Computed values

crystal; symmetry; method; result
Al1 La2 Mg1 N1; P4/mmm; r2SCAN; "modulus of the magnesium nuclear quadrupole coupling e²Qq/h 14.6 MHz; highest Mg NQR frequency 4.39 MHz; Vzz(Al) -0.15 ×10²¹ V/m²; asymmetry parameter of the electric field gradient at Al 0.00; modulus of the aluminum nuclear quadrupole coupling e²Qq/h 0.534 MHz; highest Al NQR frequency 0.160 MHz"
RuB (ruthenium monoboride); P6₃/mmc; r2SCAN; "modulus of the boron nuclear quadrupole coupling e²Qq/h 0.525 MHz; highest B NQR frequency 0.263 MHz"